DFT results

Calculations on Ti2Mn3Co (space group R-3m) with r2SCAN meta-GGA yield a Poisson ratio of 0.02 and a universal anisotropy index of 0.13.